Compound	Space group	System	Method	Remark	Result
Zn2SSe	#160	neutral H in an interstitial position (H_i), 28-atom simulation cell	DFT (PBE)	-	M_tot per cell 0.926 Bohr magnetons; maximum spin magnetic moment on a single atom 0.180 Bohr magnetons
Na3CaYSe4	#215	neutral Ca-on-Y antisite (Ca_Y), 36-atom simulation cell	DFT (PBE)	doubtful: the moment doesn't fit the electron count, so bands are partly filled on this k-mesh	M_tot per cell 0.757 Bohr magnetons; maximum spin magnetic moment on a single atom 0.070 Bohr magnetons
CdI2	-	Al-for-Cd substitution (Al_Cd) in a sheet, in-plane strain ε_xx = ε_yy = +2.25%, 14.3% Al	DFT (PBE)	doubtful	M_tot per cell 0.999 Bohr magnetons
H2NiO2	#164	neutral vacancy on the Ni sublattice (V_Ni), +0.75% biaxial strain in the (0001) plane, 45-atom supercell	PBEsol+U	-	M_tot per cell 14 Bohr magnetons; maximum spin magnetic moment on a single atom 1.668 Bohr magnetons
cristobalite-like BPO4	-	Ge-for-P substitution (Ge_P), 1-in-5 replacement	optB88-vdW	-	M_tot per cell 1 Bohr magnetons; maximum spin magnetic moment on a single atom 0.177 Bohr magnetons
skippenite (Bi2Se2Te)	#166	Ge-for-Bi substitution (Ge_Bi), 1-in-14 replacement	DFT (r2SCAN)	doubtful	M_tot per cell 0.251 Bohr magnetons; maximum spin magnetic moment on a single atom 0.036 Bohr magnetons
TaVO4	#65	Cl-for-O substitution (Cl_O) (next to 1 Ta and 2 V), 12.5% Cl doping	hybrid DFT (HSE06)	doubtful: the cells may differ in a second way, such as a distortion that only some of them made, so their differences needn't come from the stated change	M_tot per cell 1.001 Bohr magnetons; maximum spin magnetic moment on a single atom 0.474 Bohr magnetons
GeSi2N4	#11	neutral vacancy on the N sublattice (V_N) (site 4 of 4), 28-atom simulation cell	DFT (PBE)	doubtful	M_tot per cell 0.083 Bohr magnetons; maximum spin magnetic moment on a single atom 0.008 Bohr magnetons
Al3PAs2	#44	neutral vacancy on the Al sublattice (V_Al) (next to 2 As and 2 P), 30-atom simulation cell	DFT (r2SCAN)	doubtful: the moment doesn't fit the electron count, so bands are partly filled on this k-mesh	M_tot per cell 1.368 Bohr magnetons; maximum spin magnetic moment on a single atom 0.308 Bohr magnetons
GaAl5As6	#8	Ge-for-As substitution (Ge_As) (site 2 of 6), 1-in-18 replacement	optB86b-vdW	doubtful	M_tot per cell 0.188 Bohr magnetons; maximum spin magnetic moment on a single atom 0.026 Bohr magnetons
KBe2BO3F2	#155	neutral vacancy on the F sublattice (V_F), 36-atom simulation cell	DFT (PBEsol)	-	M_tot per cell 1 Bohr magnetons; maximum spin magnetic moment on a single atom 0.153 Bohr magnetons
elpasolite Rb2KVF6	-	O-for-F substitution (O_F), 16.7% O doping	TPSS	-	M_tot per cell 1 Bohr magnetons; maximum spin magnetic moment on a single atom 0.999 Bohr magnetons
MgCdSn2O6	#146	Al-for-Sn substitution (Al_Sn) (site 1 of 2), 1-in-8 replacement	DFT (r2SCAN)	-	M_tot per cell 1 Bohr magnetons; maximum spin magnetic moment on a single atom 0.112 Bohr magnetons
Sc2TaNbO8	#3	neutral Cu in an interstitial position (Cu_i), 24-atom simulation cell	r2SCAN+D3(BJ)	-	M_tot per cell 1 Bohr magnetons; maximum spin magnetic moment on a single atom 0.194 Bohr magnetons
MnNiTi2O6	#146	vanadium-for-Ti substitution (site 1 of 2), 1-in-8 replacement	DFT (PBEsol)	not the ground state	M_tot per cell 27 Bohr magnetons; maximum spin magnetic moment on a single atom 4.219 Bohr magnetons
CsHgSb	#194	Sn-for-Sb substitution (Sn_Sb), 25% Sn doping	DFT (LDA)	doubtful	M_tot per cell 0.404 Bohr magnetons; maximum spin magnetic moment on a single atom 0.080 Bohr magnetons
WSTe	-	Sb substituting for Te in a sheet, 8.33% Sb	DFT (PBE)	doubtful	M_tot per cell 0.493 Bohr magnetons; maximum spin magnetic moment on a single atom 0.045 Bohr magnetons
ScGa3Al2N6	#8	C-for-N substitution (C_N) (next to 2 Ga and 2 Sc), 8.33% C doping	DFT (PBEsol)	-	M_tot per cell 1 Bohr magnetons; maximum spin magnetic moment on a single atom 0.414 Bohr magnetons
NaLaO2	#141	Cd-for-Na substitution (Cd_Na), 1-in-8 replacement	DFT (PBE)	doubtful	M_tot per cell 0.108 Bohr magnetons; maximum spin magnetic moment on a single atom 0.017 Bohr magnetons
rhombohedral Fe2S3O12	-	Co-for-Fe substitution (Co_Fe) (site 2 of 2), 1-in-4 replacement	DFT (PBE)	-	M_tot per cell 19 Bohr magnetons; maximum spin magnetic moment on a single atom 4.037 Bohr magnetons
Li6MgF8	Fm-3m	neutral Li vacancy, 30-atom cell	revPBE	-	M_tot per cell 1 Bohr magnetons; maximum spin magnetic moment on a single atom 0.127 Bohr magnetons
Mo2S3Se	P3m1	F substituting for S (site 2 of 3), 1 in 12	DFT (PBE)	-	M_tot per cell 0.994 Bohr magnetons; maximum spin magnetic moment on a single atom 0.268 Bohr magnetons
Mg2Zn3O5	Imm2	Ag substituting for Mg, 1 in 6	DFT (PBE)	-	M_tot per cell 1 Bohr magnetons; maximum spin magnetic moment on a single atom 0.279 Bohr magnetons
CdNiO2	#166	neutral Cd-on-Ni antisite (Cd_Ni), 28-atom simulation cell	DFT (PBEsol)	-	M_tot per cell 11.97 Bohr magnetons; maximum spin magnetic moment on a single atom 1.492 Bohr magnetons